Compound, Symmetry, Functional, Energy of mixing from Sr3IrC3P2N and Sr3RhC3P2N in the Pm structure [meV/atom]
Sr6IrRhC6P4N2, Pm, r2SCAN+rVV10, -6.462